First-principles data

compound, space group, system, functional, remark, result
Zn3Ga2Ge3N8, "Cmm2, #35", -, r²SCAN+SOC, -, DOS within ~0.4 eV of E_F 0.034 states/eV per atom
Ir2AuTe4, "Fd-3m, #227", -, GAM, -, DOS within ~0.4 eV of E_F 0.412 states/eV per atom
Ca4Pt3Ag, R-3m, -, vdW-DF2, doubtful: it includes the strain energy of another functional's geometry, ΔE_f -1.0 eV atom⁻¹
SrGaBi (110) surface, "Pnma, #62", slab thickness = 8.4 Å, DFT (PBEsol), -, E_vac − E_F 3.5 eV
BaAuGe (11-20) surface, "P-6m2, #187", slab thickness = 11.1 Å, BEEF-vdW, -, DOS within ~0.2 eV of E_F 0.824 states/eV per atom
cobalt diselenide (001) surface, "Fd-3m, #227", slab thickness = 7.2 Å, r2SCAN meta-GGA, doubtful: it includes the strain energy of another functional's geometry, surface energy per unit area 0.6 J/m2
Pt2NiCu5, "Pbam, #55", -, HISS, -, DOS within ~0.4 eV of E_F 0.328 states/eV per atom
Ti2MoPd, "P4/mmm, #123", "Hf_Mo defect, 1/8 substitution", optB86b-vdW, -, DOS within ~0.4 eV of E_F 0.809 states/eV per atom
delafossite YCuO2, "R-3m, #166", "Bi_Cu defect, 1/13 substitution", MGGAC, -, total spin magnetic moment of the cell 2.01 μB; highest spin moment of any atom 0.605 μB
ScPt2Ag, "I4/mmm, #139", "Ta_Sc defect, 1/8 substitution", HSE06 hybrid DFT, -, energy of substitution 1.5 eV
MnFe2Ga (110) surface, "Fm-3m, #225", slab thickness = 7.9 Å, DFT-LDA, not the ground state, DOS within ~0.2 eV of E_F 1.361 states/eV per atom; spin polarisation of the electronic states near the Fermi level 11.99 %; highest spin moment of any atom 2.055 μB
CaCo2P2, "P3221, #154", "As_P defect, 16.7% As substitution", HSE06 hybrid DFT, -, unit cell dimension a 6.333 Å; lattice parameter c 6.565 Å; average distance from the dopant site to its 4 nearest neighbors 2.273 Å; ΔV_atom/V_atom 2.193 %